Compound, Space group, System, Method, Remark, Result
Sr₂HfTiO₆, P4/mmm, -2.4% (001) biaxial strain, PET-MAD-S 1.6 (machine-learned potential), -, strain energy per atom 20.00 meV/atom; average in-plane stress (tensile positive) -10.81 GPa
CuAl₃, R3̄m, +0.5% (112̄0) biaxial strain, GGA-PBEsol, doubtful, mean Fermi velocity ⟨vF⟩ 10.23 10⁵ m/s
TiSiO4, P2, "+3% uniaxial strain along [001], other dimensions held", PBEsol+U, -, computed min. direct gap 4.203 eV
Pb₂NbZrO₆, P4/mmm, -, r²SCAN, -, density of states within about 0.2 eV of the Fermi energy 0.346 states/eV per atom